Computed values

RbKZnS in F-43m by AM05+U -> cell volume per atom 30.3 Å^3/atom
orthorhombic Ba2Bi2O5 in Ima2, -3% (001) biaxial strain by HSE06 -> lattice strain Δd/d0 of the (001) planes 2.334 %
monoclinic AlAs7Ga6InSb in Cm by r2SCAN -> a-axis length 13.42 Å, unit-cell parameter b 8.157 Å, c-axis length 7.059 Å, calculated density 5.185 g cm⁻³, nearest-neighbor distance averaged over all atoms 2.478 Å, conventional unit cell angle β 90.02 degrees
orthorhombic As3GaIn5Sb3 in Pmm2 by SevenNet-l3i5 (machine-learned potential) -> cell volume per atom 31.9 Å^3/atom
cubic He in Fm-3m by HSE06+BSE -> binding energy E_bind of the lowest momentum-direct exciton 5.628 eV, energy of the first bright exciton 15.33 eV, real part of the complex refractive index at 589 nm with excitonic effects 1.145
orthorhombic Ba2CuP2 in Cmc2_1, under +3% shear between [100] and [001] by PBEsol -> density of electronic states g(E) within roughly 0.2 eV on either side of the Fermi level 0.617 states/eV per atom, strain-induced change in total energy 1.367 meV atom⁻¹, σ_shear 0.507 GPa
tetragonal GeS2 in P4_2/nmc, P = 2 GPa by PBEsol+D3(BJ) -> directionally averaged hole effective mass (harmonic mean) 1.097 m0
orthorhombic Au2Se4SiZn in Pmn2_1, uniaxial strain ∥ [001]: -2% by r2SCAN -> longest Zn–X distance (X = first-shell neighbor) 2.919 Å
orthorhombic ClOSc in Pmmn by vdW-DF-cx (remark: doubtful) -> directionally averaged hole effective mass (harmonic mean) 0.919 m0
delafossite CuInO2 in R-3m, under +4.5% shear between [1-100] and [11-20] by r2SCAN (remark: doubtful) -> directionally averaged hole effective mass (harmonic mean) 2.197 m0
monoclinic C6N6O3 in P2_1/c, P = 4 GPa by HSE06+D3(BJ) (remark: without LO-TO splitting) -> highest phonon wavenumber at q = 0 (without LO–TO splitting) 2410 cm-1
rhombohedral Al4Pt2Ti in R-3m, +1.5% (11-20) biaxial strain by PBEsol+DMFT -> largest paramagnetic-state d-shell local moment at long times 0.600 Bohr magnetons, largest instantaneous d-shell magnetic moment 1.744 Bohr magnetons, quasiparticle mass enhancement 1.368